DFT results

K₂Hf₂O₅ [No. 12] was studied in DFT-r2SCAN, where its average Hf-site bond length (5 nearest neighbors) equals 2.028 Å.